{"formula": "Ti₅NbAl₂C₄", "sg": "P3m1", "case": "neutral Al vacancy (V_Al) (next to 6 Al and 6 Ti), 48-atom cell, from the pure elements", "xc": "GGA-PBEsol", "defect formation enthalpy ΔH_f [eV]": 2.99}